Simulation summary

Compound	Case	Method	Minimum adsorbate–surface O–Ru distance [Å]	Longest carbon-hydrogen bond length in the adsorbate [Å]	d(C–C) in the adsorbate [Å]	C–O bond distance in the adsorbate [Å]
CH3CH2O/Ru(0001) precovered with dmpd at a density of 1.3 nm⁻²	1.59 nm² cell, dmpd: 2,4-dimethylpentadienyl	rev-vdW-DF2	2.15	1.11	1.51	1.44